crystal, case, theory, remark, "isotropic 14N hyperfine splitting constant of the atom bearing the most spin density, in the +3 charge state [MHz]"
N on O's site with added F near the interface of amorphous SiO2 on amorphous InGaZnO4 (model 2), 3.5 Å into the amorphous InGaZnO4 from interface 1, HSE, one site in one model; this method missed its lab check, 17.8